DFT results

Within DFT (PBEsol), GaNiHf [P-62m, #189] (+1% uniaxial strain along [0001]) (remark: doubtful: the k-mesh, or the interpolation on it, may be too coarse) is found to have a strain energy of 0.694 meV per atom and a uniaxial stress σ (positive in tension) of 1.263 GPa.
Pd7Ta [I4/mmm, #139] (+1.5% biaxial strain in the (110) plane) was studied in EAM (force field), where its strain energy equals 4.708 meV per atom and its average in-plane stress (tensile positive) equals 3.252 GPa.
Mo2S3 [P21/m, #11] (+2.25% biaxial strain in the (001) plane) was studied in DFT (PBEsol), where its strain energy equals 9.198 meV per atom and its average in-plane stress (tensile positive) equals 4.210 GPa.
Within DFT (PBEsol), HfSiO4 [Cmmm] (+2.4% biaxial strain in the (010) plane, other dimensions held) (remark: doubtful: two programs disagree under PBEsol) is found to have a strain energy of 26.04 meV per atom.
CsCl-type PdMn (-1.2% biaxial strain in the (001) plane) was studied in hybrid DFT (HSE06) (remark: not the ground state; doubtful), where its strain energy equals -7.847 meV per atom.
Within SevenNet-0 (machine-learned potential), CrSi2 [Fddd, #70] (+2.25% shear strain between [010] and [100]) is found to have a strain energy of 1.406 meV per atom and a shearing stress of 1.686 GPa.
Te [P3121, #152] (+1.8% shear strain between [11-20] and [1-100]) was studied in PET-MAD-S 1.6+D3(BJ) (machine-learned potential), where its strain energy equals 0.428 meV per atom and its shearing stress equals 0.178 GPa.
Nb3Ir [Pm-3n] (-2.4% biaxial strain in the (111) plane) was studied in MACE-MPA-0 (machine-learned potential), where its strain energy equals 18.67 meV per atom and its average in-plane stress (tensile positive) equals -7.099 GPa.